Calculated properties

beta-Ga2O3, complex formed by Al replacing Ga and Al replacing Ga, charge 0, on the Ga site with 6 O at 1.94 to 2.08 Å; r²SCAN (remark: such values missed their lab check, which had only other elements); Ga 2p ΔBE (initial state, defective minus perfect crystal, 2-atom average at 2.6 Å from the defect center) 0.03 eV; Ga 2p ΔBE (initial state, defective minus perfect crystal, 2-atom average at 4.0 Å from the defect center) 0.04 eV
Cl-adsorbed Ge(100) (θ = 7.8 Cl/nm², clean starting surface: p(2×2), buckled dimers), 1.28 nm² cell; rev-vdW-DF2//r2SCAN+rVV10 (remark: a rebuilt layer, which a real surface needn't reach; r2SCAN+rVV10 missed its lab check on level shifts); vacuum level shift relative to the unmodified surface, referenced to the electrostatic potential deep in the slab 1.41 eV